First-principles data

optB86b-vdW gives Mg3Co2Y (space group P6/mmm, No. 191) a volume of 18.2 Å³ per atom.